Simulation summary

Formula, Space group, Theory, Result
monoclinic W2LuLiO8, "P2/c, #13", HSE06, calculated least direct gap 5.19 eV; density 8.21 g/cm³
monoclinic YLuCl6, "C2, #5", r2SCAN0, calculated least direct gap 7.48 eV; density 3.16 g/cm³; energy above competing phases 0 meV/atom